{"compound": "bare TiO2(110) in the rutile structure", "system": "ordered monolayer of the amine C18H39N (R-NH2 → RNH2*, R = octadecyl), 3.49 molecules/nm², 2 per cell", "method": "optB88-vdW on rev-vdW-DF2 geometries", "remark": "this kind of calculation missed its lab check; sensitive to the slab's thickness; such changes were mostly too negative", "coating-induced vacuum level shift without band bending [eV]": -2.14}
{"compound": "reaction of ReF6 with Si2Cl6 to form Re(SiCl3)F5 and SiCl3F in the gas phase", "method": "PW6B95-D3(BJ)//ωB97X-D3(BJ)", "remark": "not checked against measurements; strong spin-orbit coupling is left out", "enthalpy change from reactants to products at 298 K [kJ/mol]": -80.0}
{"compound": "monoclinic ZrO2", "system": "La_Zr–Y_Zr center, charge 0, atom: Y with 7 O at 2.13 to 2.47 Å, part of the defect", "method": "r2SCAN ΔSCF", "remark": "such values missed their lab check, which had only other elements", "Y 3d BE shift referenced to the yttrium-on-zirconium defect with charge -1 [eV]": 0.48, "Y 3d BE shift due to initial-state effects, relative to the Y-on-Zr defect at q = -1 [eV]": 0.46, "Y 3d XPS shift due to final-state effects (referenced to yttrium substituting for zirconium in the -1 charge state) [eV]": 0.02}
{"compound": "interstitial Cl in amorphous InGaZnO4 (cooled at 3 K/ps)", "system": "charge -1, as a chloride ion, with Cl bonded to Zn at 2.47 Å, Zn at 2.59 Å, Zn at 2.83 Å", "method": "r2SCAN", "remark": "a learned potential made the glass", "ω_max of the defect (harmonic, host fixed) [cm⁻¹]": 203, "net atomic charge of that Cl from Bader analysis [e]": -0.70}
{"compound": "the reaction SiBr2N(CH3)2* → SiBrN(CH3)2* + Br* on Si/Ti-terminated C54-TiSi2(131) (axes a < b < c)", "method": "harmonic transition-state theory on r2SCAN+rVV10//rev-vdW-DF2", "remark": "the same calculation in rev-vdW-DF2 missed its lab check on barriers; a pose with a barely broken bond is lower; the path may not begin at the reactant's pose", "log10 of the site-normalized backward rate constant in s⁻¹ at unit coverages, 300 °C": 6.8}
{"compound": "clean wurtzite ZnO(10-10)", "system": "surface Zn atom (bonded to 3 O, and to F of the adsorbate; 1.0 Å below the adsorbate-free surface's top heavy atom; Zn-O 1.92 to 1.97 Å, Zn-adsorbate F 1.97 Å) beside the adsorbed product of the step WF5* → WF4* + F* (earlier: WF6 dissociates at its bond to F), surface coverage 0.75 nm⁻²", "method": "PBEsol ΔSCF on r2SCAN+rVV10 geometries", "remark": "its lab check passed, but had no case like this; its calibration, in a metal, may not carry over; the product may have lower forms", "Zn 2p3/2 core-level binding energy (CLBE, from the surface's pre-adsorption vacuum level, aligned to one measured peak) [eV]": 1026.78}
{"compound": "amorphous In-Zn oxide (In:Zn = 2:1)", "system": "O atom (bonded to 4 In at 2.20 to 2.33 Å), defect-free, quenched sample 6", "method": "r2SCAN", "remark": "such values missed their lab check; a learned potential made the glass", "oxygen-17 quadrupolar coupling C_Q [MHz]": 1.74, "asymmetry η_Q of the quadrupole coupling tensor": 0.34}
{"compound": "V2AlC", "space_group": "P63/mmc", "system": "Mg on Al's site", "method": "r2SCAN", "atomic magnetic moment of magnesium [μ_B]": 0, "relaxation volume [Å³]": 4.0, "d_min(Mg-V) [Å]": 2.76, "d_min(Mg-Al) [Å]": 2.88}
{"compound": "F-Si(100)(2×1) with one Si-F bond on each dimer atom", "system": "recoil ejection of Si from the surface, θ = 0° kick along the outward normal to Si, anchored by 4 Si-Si bonds, 2.71 Å below the highest atom, 1.18 nm² cell, 0 K", "method": "r2SCAN", "mean length of its Si-Si bonds to the surface before the kick [Å]": 2.36}
{"compound": "Ta2Si", "space_group": "I4/mcm", "system": "free-standing 0.78 nm thick (101) film, 12 atomic layers, both faces Ta-terminated and cut 0.34 Å above the next Si layer, 300 K, current along [010]", "method": "RPBE on rescaled r2SCAN geometries", "remark": "not checked against measurements", "G_ball/W (ΔE_F = -0.2 eV) [G₀/nm]": 3.68, "G_ball/W (ΔE_F = -0.1 eV) [G₀/nm]": 4.03, "G_ball/W (ΔE_F = +0.1 eV) [G₀/nm]": 3.73, "G_ball/W (ΔE_F = +0.2 eV) [G₀/nm]": 3.90}
{"compound": "initially bare monoclinic HfO2(-111), after adsorbing 5.3 HBr per nm²", "system": "removal of one surface atom as HfBr4(g), 1.31 nm² cell", "method": "HSE06//r2SCAN+rVV10", "remark": "not checked against measurements; a rebuilt layer, which a real surface needn't reach; an upper bound", "removal energy of the most easily removed site found, with surface species providing any ligands [eV]": 4.78}
{"compound": "amorphous 1:3:2 indium-gallium-zinc oxide", "system": "In atom (bonded to 5 O; 3.36 Å from the defect) at interstitial H (charge +1; as a hydroxyl; nearest metals Ga at 2.4 Å, Ga at 2.5 Å, Ga at 2.5 Å, Zn at 2.6 Å and In at 3.1 Å)", "method": "r2SCAN", "remark": "not checked against measurements; a learned potential made the glass; without the cell's charged background, about 0.2 eV higher per unit of positive charge; with the core hole its sign may differ", "initial-state In 1s core-level shift (CLS) from the mean In binding energy in the defect-free film [eV]": 0.28, "initial-state indium 1s core-electron binding energy minus that of the same atom without the defect [eV]": 0.17}
{"compound": "bare InP(110)", "system": "reaction Bi(CH3)3(g) → Bi(CH3)2* + CH3* (dissociative adsorption; Bi(CH3)2 goes to the P atom and CH3 to the In atom) at two bonded surface atoms (bare In and bare P), cell area 1.47 nm²", "method": "r2SCAN+rVV10", "remark": "its k-points omit Γ, so the gap may be too wide", "energy of the slab's highest occupied state with respect to vacuum prior to reaction [eV]": -5.61, "pre-reaction slab LUMO (vs. vacuum) [eV]": -3.66}
{"compound": "H-terminated Si0.5Ge0.5(100)-(2×1) (one H per dimer atom)", "system": "band of the N-C stretch of CH3 bonded to N (mixed with the C-C stretch of CH3 bonded to C; 3 modes per cell) at the reacting site after the step Si-H* + Hf(NEtMe)4 → Si-Hf(NEtMe)3* + HNEtMe, 1.2 nm² surface cell", "method": "PBEsol", "remark": "one random arrangement of the alloy; the product may have lower forms", "intensity-weighted mean harmonic frequency [cm⁻¹]": 980}
{"compound": "short-circuited CoSi2(001)/Hf0.5Zr0.5O2(001)/CoSi2(001) capacitor with a ferroelectric Pca2_1 film and Si-terminated electrodes", "system": "8 cation planes thick, ordered alloy, fluorite-type CoSi2 strained to fit the film, abrupt single-domain model, polarization counted from cubic fluorite, with 1/2 O removed and 1/2 F added for each outermost cation at its top interface, polarized toward the top interface", "method": "LDA on r2SCAN+rVV10 geometries", "remark": "not checked against measurements; the electrode is strained by up to 5.1%; includes any change in the interface's reconstruction", "energy change from the stoichiometric interface (relative to O2 and F2 at 0 K, uncorrected) [eV per O replaced]": 0.47}
{"compound": "Rh", "space_group": "Fm-3m", "system": "step along [1-12] on the (110) surface, unreconstructed, one layer high, from the vicinal (5 3 -1) surface with terraces 4.4 Å wide", "method": "RPBE on rescaled PBEsol geometries", "remark": "rough, as it depends on the slab's thickness; such dipoles came out smaller than the few measured ones", "dipole moment per step-edge period μ_step (positive for a work function decrease) [D]": -0.025}
{"compound": "MoP (molybdenum phosphide)", "space_group": "P-6m2, no. 187", "system": "C_i migration", "method": "PBEsol on rescaled r2SCAN geometries", "remark": "not checked against measurements", "migration barrier for 3D diffusion without ZPE correction [eV]": 1.95, "3D diffusion barrier with r2SCAN zero-point correction [eV]": 1.95}
{"compound": "amorphous Ga-Zn-O with Ga:Zn = 1:2", "system": "Zn atom (neighbours O at 1.89, 1.92, 2.01 and 2.04 Å; nearest metal Zn at 3.01 Å; 2.33 Å from the defect) at interstitial H (charge +1; as a hydroxyl; nearest metals Zn at 2.3 Å, Zn at 2.4 Å, Ga at 2.5 Å, Zn at 2.5 Å and Zn at 2.5 Å)", "method": "r2SCAN", "remark": "such values missed their lab check; a learned potential made the glass", "⁶⁷Zn quadrupole coupling constant (C_Q) [MHz]": -20.4, "asymmetry η_Q of the quadrupole coupling tensor": 0.55}
{"compound": "amorphous In-Ga oxide (In:Ga = 1:5)", "system": "O atom (bonded to 2 Ga; 3.89 Å from the defect) at interstitial H (charge +1; as a hydroxyl; nearest metals Ga at 2.4 Å, Ga at 2.5 Å, Ga at 2.6 Å, In at 2.8 Å and Ga at 2.8 Å)", "method": "r2SCAN", "remark": "such values missed their lab check; a learned potential made the glass", "oxygen-17 quadrupolar coupling C_Q [MHz]": 4.50, "asymmetry η_Q of the quadrupole coupling tensor": 0.81}
{"compound": "Ir(CH2CH)* → Ir* + CH2CH* on the Ir(100) surface", "method": "RPBE//rev-vdW-DF2", "remark": "this method puts whole depositions too far uphill", "reaction energy at infinite separation of the adsorbed species [eV]": -0.01}
{"compound": "α-cristobalite SiO2(101) with 4.9 single silanols per nm²", "system": "band of the rock of CH3 bonded to O (6 modes per cell) at the reacting site before the step O-Hf(OMe)3* + H2O → O-Hf(OH)(OMe)2* + MeOH (earlier: Hf(OMe)4 monomer binds at O-H and loses OMe as MeOH), 1.6 nm² cell", "method": "r2SCAN+rVV10", "remark": "not checked against measurements", "IR intensity per cell from the dynamic dipole normal to the surface [km/mol]": 7.3}
{"compound": "amorphous Ga2O3", "system": "Ga atom (bonded to 4 O; 3.66 Å from the defect) at an O vacancy (charge +2; the missing O was bonded to 2 Ga; nearest metals Ga at 2.5 Å, Ga at 2.9 Å, Ga at 3.2 Å, Ga at 3.4 Å and Ga at 3.6 Å)", "method": "r2SCAN", "remark": "such values missed their lab check; a learned potential made the glass; includes a lasting rearrangement of the glass", "nuclear quadrupole coupling constant C_Q of ⁷¹Ga [MHz]": 14.8, "asymmetry η_Q of the quadrupole coupling tensor": 0.82}
{"compound": "CrF3(01-12) at its fivefold site", "system": "reaction Cr* + 3 F* + 2 CH4(g) → Cr vacancy + CrF(CH3)2(g) + 2 HF(g) at a top Cr atom (originally bonded to 5 F), 1.27 nm² cell", "method": "HSE06-D3(BJ)//r2SCAN+rVV10", "remark": "r2SCAN+rVV10 missed its lab check on which materials etch; includes a rearrangement of the surface", "overall ΔE per removed atom [eV]": 8.89}
{"compound": "amorphous InGaZnO4 capped with amorphous SiO2", "system": "In atom (bonded to 3 O at 2.00 to 2.27 Å and 1 N at 2.09 Å; bonded to the added N; 0.1 Å into the amorphous SiO2 from the interface) at an O vacancy with added N (charge -1; 1.3 Å into the amorphous InGaZnO4 from the interface) in a stack", "method": "HSE06 ΔSCF", "remark": "atoms' shifts narrowly missed their lab check; one small model of the interface", "ΔE_B(In 3d) relative to the same atom in the defect-free system [eV]": -0.55}
{"compound": "SiC", "space_group": "P6_3mc, no. 186", "system": "cleavage fracture on (10-10) planes, hexagonal wurtzite, split between atomic layers originally 1.77 Å apart, Si and C in both surface layers", "method": "r2SCAN", "rigid decohesion energy at an opening of 0.15 Å [J/m²]": 0.275, "rigid decohesion energy at an opening of 0.3 Å [J/m²]": 0.903, "rigid decohesion energy at an opening of 0.45 Å [J/m²]": 1.683, "rigid decohesion energy at an opening of 0.52 Å [J/m²]": 2.064, "rigid decohesion energy at an opening of 0.6 Å [J/m²]": 2.500, "rigid decohesion energy at an opening of 0.8 Å [J/m²]": 3.539}
{"compound": "F-covered AlN(0001) (3 F per 4 topmost Al)", "system": "C atom (bonded to 3 H and N; C-N 1.49 Å; one of 2 alike) of intact adsorbed Hf(NMe2)4, surface coverage 1.00 nm⁻²", "method": "r2SCAN on r2SCAN+rVV10 geometries", "remark": "the slab has an unscreened polarization field; partly dissociated, with a bond stretched by over 18%; a bond of the surface opens", "Bader effective charge of carbon in the ground state [e]": 0.24, "atoms-in-molecules (AIM) charge on C with the core vacancy present and its charge counted [e]": -0.86, "Bader electrons gained by the adsorbate upon core-hole creation (overestimates the charge transfer)": 0.13, "difference between the highest and lowest initial-state C 1s shifts of like atoms [eV]": 0.20}
{"compound": "amorphous In-Ga-O with In:Ga = 2:1", "system": "O atom (bonded to 2 In and 1 Ga; to 3 In without the defect; 2.90 Å from the defect) at interstitial H (charge -1; as a hydroxyl; nearest metals Ga at 2.4 Å, In at 2.5 Å, In at 2.6 Å, In at 2.6 Å and In at 2.9 Å)", "method": "r2SCAN", "remark": "not checked against measurements; a learned potential made the glass; it may ionize in a larger cell; metals trap two of the electrons, and in HSE06 such forms are almost never as stable as charge +1; without the cell's charged background, about 0.2 eV higher per unit of positive charge; with the core hole its sign may differ", "initial-state O 1s core-level shift (CLS) from the mean O binding energy in the defect-free film [eV]": -0.03, "initial-state oxygen 1s core-electron binding energy minus that of the same atom without the defect [eV]": -0.15}
{"compound": "corundum (Al2O3)", "system": "Ge_Al–La_Al center, charge +2, spin 1/2, about C1 symmetry, nucleus: La with 11 O at 2.13 to 3.04 Å, part of the defect, 4.13 Å from the atom with the most spin", "method": "HSE06", "integrated spin magnetization in the atom's Voronoi volume [electrons]": 0.028, "l = 0 projected spin population in the atom's PAW sphere [electrons]": 0.002, "N_p↑ − N_p↓ in the atom's PAW sphere [electrons]": 0.018, "d contribution to the site's PAW-sphere spin magnetisation [electrons]": 0.009, "f-electron spin density integrated over the atomic PAW sphere [electrons]": 0.002}
{"compound": "gaseous AlHI", "system": "name: hydridoiodoaluminium", "method": "binary-encounter-Bethe (BEB) theory on G0W0 levels//ωB97X-D3(BJ)", "remark": "not checked against measurements", "electron-impact TICS at 70 eV [Å²]": 9.49, "electron-impact TICS at 100 eV [Å²]": 8.50, "electron-impact TICS at 200 eV [Å²]": 5.99, "electron-impact TICS at 500 eV [Å²]": 3.21, "electron-impact TICS at 1000 eV [Å²]": 1.87}
{"compound": "amorphous 4:2:3 indium-gallium-zinc oxide", "system": "O atom (bonded to 3 In and 1 Zn; 3.50 Å from the defect) at an O vacancy holding one H (charge -1; as H on metal; the missing O was bonded to 3 In and 1 Zn; nearest metals In at 2.0 Å, In at 2.0 Å, Zn at 2.3 Å, In at 2.7 Å and Zn at 3.2 Å)", "method": "HSE06 on r2SCAN geometries", "remark": "such values missed their lab check; a learned potential made the glass; it may ionize in a larger cell; metals trap two of the electrons, and in HSE06 such forms are almost never as stable as charge +1", "oxygen-17 quadrupolar coupling C_Q [MHz]": 2.45}
{"compound": "amorphous Ga-Zn-O with Ga:Zn = 5:1", "system": "O atom (bonded to 3 Ga; 3.11 Å from the defect) at an O vacancy holding two H (charge 0; as two H on metals; the missing O was bonded to 2 Ga and 1 Zn; nearest metals Ga at 1.7 Å, Ga at 1.9 Å, Zn at 2.0 Å, Ga at 3.0 Å and Ga at 3.2 Å)", "method": "LAK on r2SCAN geometries", "remark": "such values missed their lab check; a learned potential made the glass", "oxygen-17 quadrupolar coupling C_Q [MHz]": 4.02}
{"compound": "amorphous Ga-Zn-O with Ga:Zn = 2:1", "system": "Ga atom (with a share of the trapped electrons; neighbours O at 1.85 and 1.95 Å; nearest metal Zn at 2.43 Å; 3.57 Å from the defect) at interstitial H (charge -1; as a hydroxyl; nearest metals Ga at 2.4 Å, Zn at 2.4 Å, Zn at 2.5 Å, Ga at 3.0 Å and Ga at 3.4 Å)", "method": "r2SCAN ΔSCF", "remark": "not checked against measurements; a learned potential made the glass; metals trap two of the electrons; includes a lasting rearrangement of the glass; without the cell's charged background, about 0.2 eV higher per unit of positive charge", "Ga 2p BE shift vs. mean Ga BE of the defect-free film [eV]": -0.49}